adsorbate-free Ru (0001) facet, S atom (bonded to 4 F, and to 2 Ru of the surface) of intact adsorbed SF4, coverage 0.99 per nm²; PBEsol ΔSCF on r²SCAN+rVV10 geometries (remark: not checked against measurements; at best metastable, as a reacted form is lower); XPS chemical shift of S 2p3/2 vs. S bonded to 4 F in SF4(g) (adsorbate-free surface work function added) -5.61 eV
RhSi (space group P213), randomly placed Rh vacancies, 6.2 per 100 lattice sites, or 12% of the Rh sites; DFT (PBEsol); typical nearest-neighbor distance d(Rh–Rh) 2.84 Å; typical shortest Rh–Si distance for each Rh atom 2.41 Å; typical nearest-neighbor distance d(Si–Si) 2.81 Å
Pca2_1 HfO2 (010) slab in vacuum (6 cation layers), polar axis c, with 2 HF taken up on each face per 26 Å² cell; PBEsol on r²SCAN+rVV10 geometries (remark: not checked against measurements; sensitive to the arrangement of H); magnitude of the vacuum-level step across the film 0.00 eV
Σ3 [1-10] tilt ATGB in fcc Cu with (771) and (113) terminating planes; r2SCAN meta-GGA; largest interstitial void radius, measured to the nearest nucleus 1.90 Å